Calculated properties

* Li₃Au(110) (Fm3̄m, cubic), t_film = 13.2 Å: GGA-PBE (remark: doubtful: it includes the strain energy of another functional's geometry) surface energy 0.61 J/m2
* hcp Ag(0001) (P6₃/mmc, hexagonal), t_film = 7.2 Å: r²SCAN (remark: doubtful: it includes the strain energy of another functional's geometry) surface energy 0.94 J/m2; vs experimental value: Ag (Fm-3m): mean surface energy 1.1 J/m² (at the melting point)
* YSc₂InN₄(100) (I4/mmm, tetragonal), t_film = 11.6 Å: DFT-LDA (remark: doubtful: it includes the strain energy of another functional's geometry) surface energy 1.24 J/m2
* Co(111) (Fm3̄m, cubic), t_film = 6.1 Å: DFT-LDA (remark: doubtful: it includes the strain energy of another functional's geometry) surface energy 2.72 J/m2; vs experimental value: Co (Fm-3m): mean surface energy 2.282 J/m² (high temperature, near melting point)
* NbV₂Si₆(001) (C222, orthorhombic), t_film = 19.2 Å: PET-OMAD-S (machine-learned potential) surface energy 2.19 J/m2
* CaF2-type CoSi₂(110), t_film = 3.8 Å: GGA-PBEsol surface energy 1.88 J/m2
* Na₄PdPtAs₄(100) (C2/m, monoclinic), t_film = 20.4 Å: GGA-PBE surface energy 0.24 J/m2
* Ti2SiGe (P2/m), (110) surface, 6.8 Å film: r²SCAN (remark: doubtful: it includes the strain energy of another functional's geometry) surface energy 1.33 J/m2
* Ga₂NAs(112̄0) (P3m1, trigonal), t_film = 9.0 Å: DFT-LDA (remark: doubtful: it includes the strain energy of another functional's geometry) surface energy 0.22 J/m2
* Cd2SSe (P4/mmm), (110) surface, 11.0 Å film: PET-OMAD-S (machine-learned potential) surface energy 0.28 J/m2
* bridgmanite (MgSiO3) (Pnma), (001) surface, 4.8 Å film: SevenNet-0+D3(BJ) (machine-learned potential) surface energy 1.62 J/m2
* Ti2PtNiGe2 (R3m), (11-20) surface, 6.1 Å film: BLYP (remark: doubtful: it includes the strain energy of another functional's geometry) surface energy 1.71 J/m2